Computed values

Compound  Symmetry  Case  Method  Remark  Result
hexagonal WC  P$\bar{6}$m2  free-standing wire, 1.19 nm across and running along [10$\bar{1}$0],, 54 atoms per unit cell, composition W$_{27}$C$_{27}$  DFT (r2SCAN)  magnetic here, unlike the bulk, perhaps spuriously  largest atomic moment, m$_{max}$ 0.25 μ_B; lowest signed atom-resolved magnetic moment (positive along the largest moment) -0.02 μ_B; Σμ_i over all atoms in the 54-atom cell 1.10 μ_B
cubic Nb  Im$\bar{3}$m  free-standing wire, 1.34 nm across and running along [110],, 36 atoms per unit cell  DFT (r2SCAN)  magnetic here, unlike the bulk, perhaps spuriously; functionals differ widely on its moments  largest atomic moment, m$_{max}$ 0.49 μ_B; lowest signed atom-resolved magnetic moment (positive along the largest moment) -0.10 μ_B; Σμ_i over all atoms in the 36-atom cell 3.28 μ_B
hexagonal Ru  P6$_3$/mmc  self-supporting film (orientation (11$\bar{2}$0), thickness 1.35 nm), 10 ML thick  DFT (r2SCAN)  magnetic here, unlike the bulk, perhaps spuriously; functionals differ widely on its moments  largest atomic moment, m$_{max}$ 0.99 μ_B; lowest signed atom-resolved magnetic moment (positive along the largest moment) -0.02 μ_B; Σμ_i over all atoms in the 20-atom cell 3.76 μ_B
TaP  I41md  free-standing 0.5 nm thick (100) film, 3 atomic layers  RPBE on rescaled r2SCAN geometries  -  largest atomic moment, m$_{max}$ 0.27 μ_B; lowest signed atom-resolved magnetic moment (positive along the largest moment) -0.02 μ_B; Σμ_i over all atoms in the 12-atom cell 0.54 μ_B
cubic Mo  Im$\bar{3}$m  self-supporting film (orientation (100), thickness 0.47 nm), 3 ML thick  PBEsol on rescaled r2SCAN geometries  -  largest atomic moment, m$_{max}$ 0.57 μ_B; lowest signed atom-resolved magnetic moment (positive along the largest moment) -0.08 μ_B; Σμ_i over all atoms in the 3-atom cell 1.06 μ_B
hexagonal AlN  P6$_3$mc  (10$\bar{1}$0) cleavage through a layer of substitutional Mg on Al sites, wurtzite phase, Mg areal density 1.62 nm⁻², i.e. 1 per 4 in-plane primitive cells, no net charge, cleavage between atomic layers separated by 1.79 Å, mixed Al/N termination on each side  DFT (r2SCAN)  -  max. atomic magnetic moment (rigid cleavage, fully separated) 0.55 μ_B
cubic RuSi  Pm$\bar{3}$m  self-supporting film (orientation (110), thickness 0.21 nm), 1 monolayer  RPBE on rescaled r2SCAN geometries  -  largest atomic moment, m$_{max}$ 1.04 μ_B; lowest signed atom-resolved magnetic moment (positive along the largest moment) -0.04 μ_B; Σμ_i over all atoms in the 2-atom cell 1.00 μ_B
cubic Co  Fm$\bar{3}$m  free-standing wire, 0.56 nm across and running along [111],, 14 atoms per unit cell  DFT-PBEsol  a lower magnetic state may have been missed  largest atomic moment, m$_{max}$ 1.88 μ_B; lowest signed atom-resolved magnetic moment (positive along the largest moment) 1.62 μ_B; Σμ_i over all atoms in the 14-atom cell 24.70 μ_B
Ir  Fm-3m  free-standing 0.57 nm diameter [111] nanowire, 12 atoms per repeat  DFT (r2SCAN)  magnetic here, unlike the bulk, perhaps spuriously; functionals differ widely on its moments  largest atomic moment, m$_{max}$ 0.53 μ_B; lowest signed atom-resolved magnetic moment (positive along the largest moment) -0.53 μ_B; Σμ_i over all atoms in the 12-atom cell 1.00 μ_B
tetragonal TiAl  P4/mmm  self-supporting film (orientation (110), thickness 0.7 nm), slab of 5 atomic layers with two Al-terminated surfaces, Miller indices based on the 4-atom cell  DFT (r2SCAN)  magnetic here, unlike the bulk, perhaps spuriously; functionals differ widely on its moments  largest atomic moment, m$_{max}$ 0.60 μ_B; lowest signed atom-resolved magnetic moment (positive along the largest moment) -0.03 μ_B; Σμ_i over all atoms in the 5-atom cell 1.17 μ_B
orthorhombic TiSi$_2$  Fddd  free-standing wire, 0.58 nm across and running along [100],, a shortest and c longest, Ti$_3$Si$_6$ per period, 9 atoms in total  DFT (r2SCAN)  partly reconstructed from the ideal cut; magnetic here, unlike the bulk, perhaps spuriously; a lower magnetic state may have been missed  largest atomic moment, m$_{max}$ 0.84 μ_B; lowest signed atom-resolved magnetic moment (positive along the largest moment) -0.03 μ_B; Σμ_i over all atoms in the 9-atom cell 1.51 μ_B
cubic Mo$_3$Al  Pm$\bar{3}$n  self-supporting film (orientation (100), thickness 0.19 nm), 1 atomic layer, both faces Al/Mo-terminated  RPBE on rescaled r2SCAN geometries  functionals differ widely on its moments  largest atomic moment, m$_{max}$ 1.26 μ_B; lowest signed atom-resolved magnetic moment (positive along the largest moment) -1.26 μ_B; Σμ_i over all atoms in the 3-atom cell 0.00 μ_B
RhAl  Pm-3m  free-standing 1.52 nm diameter [110] nanowire, 58 atoms per repeat, as Al29Rh29  DFT (r2SCAN)  magnetic here, unlike the bulk, perhaps spuriously; its moments gain little, and may vanish with more k-points  largest atomic moment, m$_{max}$ 0.13 μ_B; lowest signed atom-resolved magnetic moment (positive along the largest moment) -0.01 μ_B; Σμ_i over all atoms in the 58-atom cell 0.96 μ_B
cubic Rh  Fm$\bar{3}$m  free-standing wire, 0.96 nm across and running along [110],, 14 atoms per unit cell  DFT (r2SCAN)  magnetic here, unlike the bulk, perhaps spuriously; functionals differ widely on its moments  largest atomic moment, m$_{max}$ 0.71 μ_B; lowest signed atom-resolved magnetic moment (positive along the largest moment) 0.25 μ_B; Σμ_i over all atoms in the 14-atom cell 7.74 μ_B
RuAl  Pm-3m  free-standing 1.9 nm thick (110) film, 9 atomic layers  PBEsol on rescaled r2SCAN geometries  functionals differ widely on its moments  largest atomic moment, m$_{max}$ 0.00 μ_B
cubic CoSi  P2$_1$3  free-standing wire, 0.55 nm across and running along [110],, 14 atoms per unit cell, composition Co$_7$Si$_7$  RPBE on rescaled r2SCAN geometries  partly reconstructed from the ideal cut  largest atomic moment, m$_{max}$ 1.51 μ_B; lowest signed atom-resolved magnetic moment (positive along the largest moment) -0.03 μ_B; Σμ_i over all atoms in the 14-atom cell 6.73 μ_B